Computed values

r2SCAN+U gives Cu3BeO4 (space group P42/mmc) an average altermagnetic (AM) splitting of opposite-spin bands of 0.409 eV.